DFT results

## monoclinic HfO2(001) (aminated, bridging NH2: 3.8 nm⁻², bridging OH: 3.8 nm⁻²), reaction O-H* + Ru(tmm)(CO)3 → O-Ru(CO)3(tmm·H)* (Ru(tmm)(CO)3 = tricarbonyl(trimethylenemethane)ruthenium), 10 Pa gas pressure, 1.06 nm² cell
transition-state theory on rev-vdW-DF2//r²SCAN+rVV10 results
remark: this method missed its lab check on sticking probabilities; a lower path may exist; a lower, reacted state exists; crowded by its periodic images; the slab has a lower form; with estimated vibrations
log10 of the rate constant from the adsorbed state in s⁻¹ at 250 °C: -10.0